Calculated properties

Task: estimate the r2SCAN+D3(BJ)-ATM result for Ga-site Ge (next to 6 Ga, 3 Rh, 4 Ru and 1 Sc) in Sc-Ru-Rh-Ga compound ScRu2RhGa4 (space group #166) (on 1 of 16 sublattice sites).
Answer: density of states within about 0.4 eV of the Fermi level 0.297 states/eV per atom

Task: estimate the r2SCAN+D3(BJ)+SOC result for the Mg-Pd-Sn compound Mg5Pd6Sn (space group #10).
Answer: density of states within about 0.4 eV of the Fermi level 0.365 states/eV per atom

Task: estimate the HSE06+D3(BJ) result for a neutral S vacancy (site 4 of 5) in TiMo3S5Se3 (space group Cm) (24-atom cell).
Answer: density of states within about 0.4 eV of the Fermi level 0.168 states/eV per atom

Q: What does GAM give for a neutral Sn antisite on the Pd site (next to 3 Sn and 6 Y) in Y-Pd-Sn compound YPdSn (space group #157) (27 atoms/cell) (remark: doubtful: it relaxed to a cell whose proportions differ from the given one's by over 8%)?
A: The density of states within about 0.4 eV of the Fermi level is 0.491 states/eV per atom.

Task: estimate the r2SCAN-L result for Cu-site Au in lithium copper rhodium oxide (Li2CuRhO4) (space group #10) (on 1 of 4 sublattice sites).
Answer: density of states within about 0.4 eV of the Fermi level 0.364 states/eV per atom, spin polarisation near the Fermi level -19.38 %, net spin moment of the cell 4.117 μB and largest spin moment on one atom 0.526 μB

Q: What does r²SCAN give for Mo substituting for Ta in TaCo3 (space group I4/mmm) (20% Mo)?
A: The density of states within about 0.4 eV of the Fermi level is 0.869 states/eV per atom, the spin polarisation near the Fermi level is -59.44 %, the net spin moment of the cell is 14.39 μB and the largest spin moment on one atom is 1.329 μB.

Q: What does SCAN+rVV10 give for a neutral Cr vacancy (14-fold site) in V2Cr3 (space group I4/mmm) (25-atom cell)?
A: The density of states within about 0.4 eV of the Fermi level is 0.874 states/eV per atom.

Task: estimate the LDA result for neutral Cu in an interstitial position in urania (space group #225) (24 atoms/cell) (remark: doubtful).
Answer: density of states within about 0.4 eV of the Fermi level 1.531 states/eV per atom and spin polarisation near the Fermi level 77.55 %

Task: estimate the HSEsol result for scandium zinc oxide (Sc3ZnO) (space group #176) (remark: doubtful).
Answer: density of states within about 0.4 eV of the Fermi level 0.636 states/eV per atom

Q: What does GGA-PBEsol give for BiSb7P6Se2 (space group #8)?
A: The density of states within about 0.4 eV of the Fermi level is 0.357 states/eV per atom and the energy of mixing from Bi4P3Se and Sb4P3Se in the Pm structure is 1.172 meV/atom.

Q: What does PBEsol+SOC give for Pd-site Si (site 1 of 2) in D022 NbPd3 (space group #139) (Si doping level: 16.7%)?
A: The density of states within about 0.4 eV of the Fermi level is 0.648 states/eV per atom.

Q: What does GGA-PBEsol give for neutral N in an interstitial position in nickel antimonide (Ni3Sb) (space group #223) (32 atoms/cell)?
A: The density of states within about 0.4 eV of the Fermi level is 0.870 states/eV per atom.

Task: estimate the r2SCAN+rVV10 result for Pt-site Lu in platinum cobalt oxide (PtCoO2) (space group #166) (on 1 of 7 sublattice sites).
Answer: density of states within about 0.4 eV of the Fermi level 0.229 states/eV per atom

Q: What does r²SCAN give for Pd-site Pt (site 2 of 5) in Hf-Pd-In compound HfPd12In3 (space group #123) (on 1 of 24 sublattice sites)?
A: The density of states within about 0.4 eV of the Fermi level is 0.590 states/eV per atom.

Q: What does SCAN give for sodium copper selenide (NaCu4Se4) (space group #164)?
A: The density of states within about 0.4 eV of the Fermi level is 0.281 states/eV per atom.

Task: estimate the HSE06 result for the Ba-Pt-Bi compound BaPtBi3 (space group #1).
Answer: density of states within about 0.4 eV of the Fermi level 0.408 states/eV per atom

Task: estimate the SCAN+rVV10 result for MoPt2SiGe2 (space group #26).
Answer: density of states within about 0.4 eV of the Fermi level 0.227 states/eV per atom

Q: What does BEEF-vdW give for the Mn-Fe-Pt-Co compound MnFe5PtCo (space group #38)?
A: The density of states within about 0.4 eV of the Fermi level is 0.739 states/eV per atom, the spin polarisation near the Fermi level is -19.71 % and the largest spin moment on one atom is 3.225 μB.

Q: What does r²SCAN give for titanium bismuth aluminum oxide (TiBiAl2O6) (space group #146) (remark: doubtful: the run may have ended in a false, metastable or unconverged electronic or spin state)?
A: The density of states within about 0.4 eV of the Fermi level is 0.275 states/eV per atom.

Task: estimate the WC result for L12 FePd3.
Answer: density of states within about 0.4 eV of the Fermi level 0.938 states/eV per atom, spin polarisation near the Fermi level -47.48 % and largest spin moment on one atom 3.462 μB
In the lab, it shows an ordered moment of 2.86 μB (for Fe, ordered alloy, neutron diffraction).

Task: estimate the BEEF-vdW result for Li substituting for Ti in TiAl2 (space group I41/amd) (1 in 8).
Answer: density of states within about 0.4 eV of the Fermi level 0.456 states/eV per atom

Task: estimate the r²SCAN result for a neutral missing Sc atom in Sc-Ti-Ru compound ScTi2Ru3 (space group #123) (54 atoms/cell) (remark: doubtful).
Answer: density of states within about 0.4 eV of the Fermi level 0.427 states/eV per atom

Q: What does HSE06 give for a neutral missing Sr atom (site 1 of 3) in Sr-Tl compound Sr5Tl3 (space group #69) (32 atoms/cell)?
A: The density of states within about 0.4 eV of the Fermi level is 0.844 states/eV per atom.

Task: estimate the BEEF-vdW result for Au-site Y in yuanjiangite (AuSn) (on 1 of 16 sublattice sites).
Answer: density of states within about 0.4 eV of the Fermi level 0.398 states/eV per atom

Task: estimate the LAK result for a neutral Mg antisite on the Ge site in ytterbium magnesium germanide (YbMgGe) (space group #62) (24 atoms/cell).
Answer: density of states within about 0.4 eV of the Fermi level 0.258 states/eV per atom

Task: estimate the BLYP result for SrMg4AgZn2 (space group R-3m).
Answer: density of states within about 0.4 eV of the Fermi level 0.427 states/eV per atom

Q: What does r2SCAN+rVV10 give for Ni substituting for Cu in Cu6GaO8 (space group I4/mmm) (1 in 12)?
A: The density of states within about 0.4 eV of the Fermi level is 0.428 states/eV per atom.

Task: estimate the r²SCAN result for Zr3Ti3C2N4 (space group Pmm2).
Answer: density of states within about 0.4 eV of the Fermi level 0.329 states/eV per atom

Q: What does OFR2 give for Pd-site In in Nb-Pd compound NbPd2 (space group #71) (on 1 of 18 sublattice sites)?
A: The density of states within about 0.4 eV of the Fermi level is 0.605 states/eV per atom.

Q: What does r²SCAN give for Ba4Mn3NiAs4N2 (space group #1) (remark: doubtful)?
A: The density of states within about 0.4 eV of the Fermi level is 0.306 states/eV per atom, the spin polarisation near the Fermi level is 93.30 % and the largest spin moment on one atom is 3.599 μB.

Task: estimate the OFR2 result for a neutral missing Al atom in Pt-Pd-Al compound PtPdAl (space group #62) (24 atoms/cell).
Answer: density of states within about 0.4 eV of the Fermi level 0.384 states/eV per atom

Task: estimate the HSE06 result for Ge3Si4C3 (space group #8).
Answer: density of states within about 0.4 eV of the Fermi level 0.078 states/eV per atom